Within r²SCAN, Lu3Co4Tl3 (Cmmm, #65) is found to have a density of 11.68 g/cm³, an energy above competing phases of 43 meV/atom, a cohesive energy of 3.96 eV/atom and a states at Fermi level of 0.64 per eV per atom.

sodium cuprate(III) (Fd-3m, #227) was studied in r²SCAN+U, where its formation energy equals -1.08 eV/atom.

MnPdGe2 (P21) was studied in r²SCAN, where its formation energy equals -0.15 eV/atom.

Li2PmTl (Fm-3m, #225) was studied in r²SCAN+rVV10, where its shear modulus equals 35.7 GPa and its Young's modulus equals 85.3 GPa.

Within r²SCAN, BaAl2O3(TeO3) (P-1) is found to have a net magnetic moment of 0.00 μB/atom.

Within r²SCAN, LaSc(BH4)6 (Fm-3, #202) is found to have a bulk modulus of 31 GPa.

a diruthenium phosphide(331) slab (Fm-3m, #225) was studied in r²SCAN, where its work function equals 4.64 eV.

Ni2ScO3 (P21/m, #11) (double counting: following, bands: r2scan, kelvin: 600) was studied in r²SCAN+DMFT at 600 K, where its share of one kind of magnetic ion in the states at the poorer edge of the gap by DMFT equals 0.00 %.